- PtPdPb₄ (space group P4/mmm): r2SCAN density 12.20 g/cm³, mean distance to the nearest neighbour 2.923 Å, lattice constant a 4.779 Å, lattice constant c 6.739 Å, mean distance from the Pb site to its 4 nearest neighbours 2.924 Å
- CuPbH₆ (space group R3̄m): RPA@r2SCAN energy of formation 0.62 eV/atom
- CoPdNi₆ (space group P6̄m2): PBEsol+DMFT largest lasting moment of a d shell in the paramagnet 1.436 μB, largest instantaneous moment of a d shell 1.822 μB, mass enhancement of the quasiparticles 2.635
- AuAgO2 (space group R-3m): r2SCAN density of states within about 0.2 eV of the Fermi level 0.425 states/eV per atom, mean Fermi velocity 3.353 10⁵ m/s
- Y₃Pt₂Ni₃ (space group P6̄2m): HSE06 density of states within about 0.2 eV of the Fermi level 0.257 states/eV per atom
- YHI2 (space group P63/mmc): LDA (remark: doubtful: it includes the strain energy of another functional's geometry) energy of formation -1.58 eV/atom
- LiNbO3-type ZnGeO₃, P = 1.5 GPa: r2SCAN volume 9.5 Å³/atom
- LiAuCl₂ (space group R3̄m): QSGW calculated smallest direct gap 6.795 eV
- CO2 (space group P42/mnm), at 8 GPa: rev-vdW-DF2 median energy of the optical transitions 9.122 eV
- MgZnSnO₄ (space group Cm): r2SCAN (remark: doubtful: two programs disagree under PBEsol) mean distance from the Sn site to its 6 nearest neighbours 2.087 Å
- IrB2 (space group Pmmn): r2SCAN longest distance from Ir to its first shell of neighbours 2.257 Å
- CaO (space group P63mc): HSE06 calculated smallest direct gap 5.160 eV, median energy of the optical transitions 9.491 eV; vs experiment: CaO (NaCl type, Fm-3m): smallest direct gap 6.88 eV (single crystal, 2 K, direct gap at X point)
- ordered Ge₀.₈₇₅Si₀.₁₂₅C (space group R3m), P = 1.5 GPa: rev-vdW-DF2 density of states within about 0.4 eV of the Fermi level 0.161 states/eV per atom
- Ge₄SiC (space group P3m1), -2% isotropic strain within the (0001) plane: r2SCAN density of states within about 0.2 eV of the Fermi level 0.128 states/eV per atom, energy relative to the unstrained cell 9.862 meV/atom, mean in-plane stress, positive in tension -4.092 GPa
- LaHfSbO₆ (space group P312): LDA (remark: without LO-TO splitting) top optical phonon 661 cm-1
- Fe₅GaSn₂ (space group I4/mmm): LDA (remark: doubtful: it relaxed to a cell whose proportions differ from the given one's by over 8%) net moment 0.40 μB/atom